DFT results

RPBE//rev-vdW-DF2 run on CHCHCCHCH on Mo(110) (remark: the same calculation in rev-vdW-DF2 missed its lab check) finished: energy of formation from CH4(g) and H2(g) = 5.07 eV